DFT results

Cs2HfF4I2 (I4/mmm) by PBEsol (remark: doubtful) -> electron effective mass 0.43 m_e
C6H14N8NiO2 (P21/c), at 2 GPa by rev-vdW-DF2 -> electron effective mass 1.48 m_e
SiH3Cl (Cmc21) by TASK -> electron effective mass 1.28 m_e
CdP2 (Pna21), at 1 GPa by vdW-DF-cx -> electron effective mass 0.50 m_e
TlYbSe2 (P63/mmc) by r2SCAN -> electron effective mass 0.36 m_e
SnS2 (R-3m), +1% biaxial strain in the (10-10) plane by vdW-DF -> electron effective mass 0.59 m_e
C6H10Cl4N4Pt (P-1), at 1.5 GPa by r²SCAN+rVV10 -> electron effective mass 2.64 m_e
CsSnF3 (R3c) by LDA -> electron effective mass 0.71 m_e
C4H16B5NO11 (P1), +0.75% biaxial strain in the (001) plane by HSE06+D3 -> electron effective mass 0.73 m_e
Zn3SSe2 (P3m1) by AM05 -> electron effective mass 0.13 m_e
MgCdHg2Te4 (R3m) by PBEsol (remark: doubtful: the gap is so narrow that the bands may be inverted) -> electron effective mass 0.02 m_e
ZrSn4S4Se6 (P3m1) by rev-vdW-DF2 -> electron effective mass 0.44 m_e
cubic CaSiO3 perovskite (Pm-3m) by rMGGAC -> electron effective mass 0.38 m_e
Hf3Fe4Sn (R-3m) by r2SCAN (remark: doubtful) -> electron effective mass 0.47 m_e
C16H12Te2 (P21/c) by r²SCAN+D3(BJ) (remark: doubtful) -> electron effective mass 6.99 m_e
ZnCdH4F8 (F222) by r2SCAN -> electron effective mass 0.50 m_e
ZrPtS4 (P2/m), +1% uniaxial strain along [001], other dimensions held by r²SCAN+D3(BJ) -> electron effective mass 0.45 m_e
InSiO3 (P-31m), on the lattice of InGeO3 by HSE06 -> electron effective mass 0.29 m_e
Sr2Sc2O5 (P4/mmm) by MS2 -> electron effective mass 0.78 m_e
CsK2F3 (P-3m1) by r2SCAN -> electron effective mass 0.47 m_e
C2Cl6Zn (P21/c), at 2 GPa by optPBE-vdW -> electron effective mass 1.30 m_e
CB4Cl6O (R3m), at 0.5 GPa by HSE06+D3 (remark: doubtful: the result may have an error that comes from the set-up or the analysis) -> electron effective mass 2.19 m_e
Rb2Ag2HfS4 (C222) by PBEsol -> electron effective mass 0.35 m_e
Mg2HgZnS4 (I-42m), +2.25% shear strain between [100] and [001] by r2SCAN -> electron effective mass 0.22 m_e
LiLa2CuO2S2 (P-4m2) by PBEsol+U (remark: doubtful) -> electron effective mass 0.62 m_e
C16H22O8 (P-1) by LDA (remark: doubtful) -> electron effective mass 8.94 m_e
BaSrYSbO6 (I-4) by PBEsol -> electron effective mass 0.43 m_e
SrS3 (Aea2), +2.4% biaxial strain in the (001) plane, other dimensions held by r2SCAN (remark: doubtful: two programs disagree under PBEsol) -> electron effective mass 0.82 m_e
delafossite CuAlO2 (R-3m), +2% uniaxial strain along [0001] by mTASK -> electron effective mass 0.70 m_e
C5H5BrClN (Pca21), at 1.5 GPa by HSE06+D3(BJ) -> electron effective mass 2.61 m_e
BeMg3S2Se2 (R3m), -0.75% biaxial strain in the (10-10) plane by rSCAN -> electron effective mass 0.27 m_e
NaLaHf2O6 (P4/mmm) by r2SCAN (remark: doubtful) -> electron effective mass 1.18 m_e